Calculated properties

HSEsol predicts that Ca2Ru3O8 (C2/m, No. 12) (remark: doubtful: the cell isn't fully relaxed) has a net spin moment of 0.31 μB per atom.

r2SCAN+rVV10 predicts that Pb4MnSe2Te3 (I4mm) (+2.4% biaxial strain in the (001) plane, other dimensions held) (remark: not the ground state) has a net spin moment of 0.50 μB per atom.

PBEsol gives BaCr2O4 (I4_1/amd, No. 141) (fixed BaMo2O4 cell) a net spin moment of 0.00 μB per atom.

r²SCAN predicts that Fe5Co2Ni5 (C2/m) (+1.12% shear strain between [010] and [001]) has a net spin moment of 1.79 μB per atom.

HSE06 predicts that Fe6Al2SnPb3 (Imm2, No. 44) (at 9 GPa) has a net spin moment of 1.27 μB per atom.

PBEsol gives Co2Ni3Pt5Cu6 (P1) (P1 order with 62% unlike pairs) a net spin moment of 0.37 μB per atom.

PBEsol predicts that MoGeO4 (P-421m) has a net spin moment of 0.22 μB per atom.

PBEsol predicts that infinite-layer LaNiO2 (at 15 GPa) has a net spin moment of 0.02 μB per atom.

rVV10 predicts that BaMn2Ge2 (I4/mmm, No. 139) (magnetic ordering: ferromagnetic) has a net spin moment of 0.83 μB per atom.

PBEsol gives Np2Rh2In (P4/mbm, No. 127) a net spin moment of 1.36 μB per atom.

r²SCAN predicts that Co4Pt5In (P4/mmm) has a net spin moment of 1.00 μB per atom.

LDA gives CrPTe3 (C2/m, No. 12) (+1% equibiaxial strain in (001)) a net spin moment of 0.54 μB per atom.

r²SCAN gives ErCoC (P4_2/mmc, No. 131) (+1.6% uniaxial strain parallel to [100]) (remark: doubtful: the cells may be in different spin or electronic states, so their differences needn't come from the stated change) a net spin moment of 1.34 μB per atom.

Experimentally, Co (phase not stated) has a saturation moment per atom of 1.72 μB (saturation moment). PBEsol gives ε-Co (P4_132, No. 213) a net spin moment of 1.60 μB per atom.

v2-sregTM predicts that Ba2PdNiSb2 (P-6m2, No. 187) (-1.2% equibiaxial strain in (0001)) has a net spin moment of 0.05 μB per atom.

HSE06 gives LaFe2Ga (P6_3/mmc, No. 194) (ferromagnetic (11-20) sheets with alternating magnetization) a net spin moment of 0.00 μB per atom.

rMS-RPBEl predicts that Ti2FeCo (P4/mmm, No. 123) has a net spin moment of 0.23 μB per atom.

In experiments on Fe (phase not stated), the saturation moment per atom is 2.2 μB (300 K, bulk value). rVV10 gives Fe (Fm-3m, No. 225) a net spin moment of 0.98 μB per atom.

PBEsol predicts that NbCo3NiAg (Cc, No. 9) has a net spin moment of 0.34 μB per atom.

r²SCAN predicts that W2CrMn (Fm-3m, No. 225) (fixed Nb2CrMn cell) has a net spin moment of 0.44 μB per atom.

r²SCAN gives GdLu5N6 (C2/m, No. 12) a net spin moment of 0.58 μB per atom.

LDA gives Co2Ag3Al3 (P4/mmm) (at 2.5 GPa) a net spin moment of 0.06 μB per atom.

PBEsol predicts that Mn2Ta5 (I4/mmm, No. 139) has a net spin moment of 0.09 μB per atom.

PBEsol gives Ni2Co7 (Immm, No. 71) a net spin moment of 1.40 μB per atom.

PBEsol predicts that Fe2PtNi3 (P4/mmm, No. 123) (-2.4% equibiaxial strain in (001)) has a net spin moment of 1.19 μB per atom.

PBEsol predicts that ZrMn2Cu3 (P4/mmm) (on the lattice of ZrMn2Zn3) has a net spin moment of 0.00 μB per atom.

PBEsol gives CrIr2Rh (P4/mmm, No. 123) a net spin moment of 0.29 μB per atom.

SCAN+rVV10 gives VHg (Pm-3m) (remark: not the ground state) a net spin moment of 1.29 μB per atom.

HLE17 predicts that RbFeO6I (P312) (at 20 GPa) has a net spin moment of 0.22 μB per atom.

SOGGA gives TaCo (Pm-3m, No. 221) (-3% equibiaxial strain in (001)) (remark: not the ground state) a net spin moment of 0.46 μB per atom.

PBEsol predicts that Co3P (I-4, No. 82) has a net spin moment of 0.66 μB per atom.

HSE12s predicts that Ce2Se2BrCl (P-4m2, No. 115) has a net spin moment of 0.33 μB per atom.